Simulation summary

Q: What does DFT-HSE06 give for MgZn₂SSe₂ in Cm, monoclinic?
A: The lattice parameter a is 13.36 Å, the lattice parameter b is 4.012 Å, the unit-cell parameter c is 5.694 Å, the crystal density is 4.146 g/cm3, the average distance from each atom to its closest neighbor is 2.413 Å and the mean Mg–neighbor distance (4 nearest neighbors) is 2.530 Å.